r2SCAN+D3(BJ) run on TiGeO4(110) surface (space group C2/m), 10.5 Å thin film finished: calculated bandgap energy = 3.09 eV